According to GGA-PBEsol, ordered ZnSiP0.5As1.5 (C2, monoclinic) (under biaxial strain of +3% in the (001) plane, other dimensions fixed) has an elastic strain energy of 20.48 meV atom⁻¹ and an average in-plane normal stress (+ tensile, − compressive) of 4.970 GPa.
At the GGA-PBEsol level, Ge3Si11 (R3m) (+0.8% uniaxial strain along [1-100]) shows a frequency of the lowest Γ-point optical mode (negative values denote imaginary frequencies) of 51.71 1/cm.
According to GGA-PBEsol, ScSi2 (Cmcm, orthorhombic) has a frequency of the lowest Γ-point optical mode (negative values denote imaginary frequencies) of 161.2 1/cm.
According to r²SCAN, HgPb2Sn2Te5 (Imm2) has an enthalpy of formation of -0.30 eV/atom.
According to MACE-MPA-0 (machine-learned potential), Ca2AlBiO6 (R3, rhombohedral) has a frequency of the lowest Γ-point optical mode (negative values denote imaginary frequencies) of 163.1 1/cm.
According to r²SCAN, Y4Ga2N (I4/mmm, tetragonal) has an intrinsic resistivity at 300 K of 79.8 μΩ cm.
At the GFN1-xTB (tight binding) level, B2NP (P-4m2, tetragonal) (under 6 GPa) shows a frequency of the lowest Γ-point optical mode (negative values denote imaginary frequencies) of 387.2 1/cm.
At the MACE-MPA-0+D3(BJ) (machine-learned potential) level, ordered Hf0.5Zr0.5Br4 (P2, monoclinic) (remark: without LO-TO splitting) shows an ω_max(Γ) of 284 1/cm.
At the DFT-LDA level, NiAgSn (I4/mmm) shows an enthalpy of formation of -0.04 eV/atom.
At the r2SCAN+SOC level, Hf3TaC4 (I4/mmm, tetragonal) shows an enthalpy of formation of -1.07 eV/atom.
At the r²SCAN level, Al3BP3Sb (Amm2, orthorhombic) (remark: doubtful) shows an εs of 10.4.
At the GGA-PBEsol level, Sb3GaPAs3 (R3m, rhombohedral) shows a mean atomic volume of 30.3 Å^3/atom.
According to DFT-LDA, RbK5P2 (P3m1) (+1.5% biaxial strain in the (0001) plane) has an elastic strain energy of 1.872 meV atom⁻¹ and an average in-plane normal stress (+ tensile, − compressive) of 0.627 GPa.
At the optPBE-vdW level, ordered Mg0.75Hg0.25O (Imm2, orthorhombic) shows a me* of 0.25 m_0.
According to r²SCAN, ordered InP0.4As0.6 (I-4m2, tetragonal) has a c13 of 48.36 GPa, a c33 of 88.51 GPa, a c44 of 41.32 GPa, a ν_VRH of 0.285, a hardness (Vickers, empirical estimate) of 4.701 GPa and a longitudinal sound velocity vl (polycrystalline) of 4.449 km/s.
According to DFT-LDA, HfMoS2Te2 (P-6m2) has an enthalpy of formation of -0.91 eV/atom.
At the GW (G0W0 from PBEsol) level, GaAl2As2Sb (I-4m2, tetragonal) shows a calculated energy band gap of 1.66 eV.
According to r²SCAN, Hf2TaN2 (R3m, rhombohedral) has a mean atomic volume of 13.3 Å^3/atom.
At the SCAN+rVV10 level, FrOsF6 (R-3) shows a mean atomic volume of 17.3 Å^3/atom.
At the rVV10 level, C2HgN2Te2 (P2_1/c, monoclinic) (remark: without LO-TO splitting) shows an ω_max(Γ) of 2103 1/cm.
According to r²SCAN, ordered LiCuSe0.5Te0.5 (P-6m2, hexagonal) has a mean atomic volume of 18.6 Å^3/atom.
At the HSE06+D3(BJ) level, NiSe2 (P-3m1, trigonal) (remark: without LO-TO splitting) shows an ω_max(Γ) of 301 1/cm.
At the HSE level, LaNi4Ge (Cmmm, orthorhombic) shows a mean atomic volume of 14.5 Å^3/atom.
At the HSE level, GdGa3O6 (R3) shows an enthalpy of formation of -2.27 eV/atom.
According to HSEsol+SOC, ordered Ba0.5Ca0.5IrGe3 (Amm2, orthorhombic) (under 12 GPa) has a D(E) averaged from about 0.2 eV below to about 0.2 eV above EF of 0.293 states/eV per atom.
According to GGA-PBEsol, AlGaCO (Pmm2) has a max. Γ phonon freq. (computed cell) of 798.6 1/cm and a formation energy referenced to the P-4m2 phases of Al2CO and Ga2CO of -10.74 meV atom⁻¹.
According to GGA-PBEsol, NaNbS2 (P-6m2, hexagonal) has an enthalpy of formation of -1.32 eV/atom.
At the GGA-PBEsol level, CaPt3B (P4mm, tetragonal) shows a frequency of the lowest Γ-point optical mode (negative values denote imaginary frequencies) of 95.87 1/cm.
According to TPSSh, Ga2AlPAs2 (P3m1, trigonal) has a calculated minimum vertical band gap of 1.795 eV.
According to GGA-PBEsol, Ba3STe2 (I4/mmm, tetragonal) has an enthalpy of formation of -1.86 eV/atom.
At the SevenNet-l3i5 (machine-learned potential) level, Au2Ag3 (R-3m, rhombohedral) (remark: without LO-TO splitting) shows an ω_max(Γ) of 144 1/cm.
At the MACE-MPA-0+D3(BJ) (machine-learned potential) level, GaAlNP (P3m1, trigonal) shows a B0 of 93 GPa.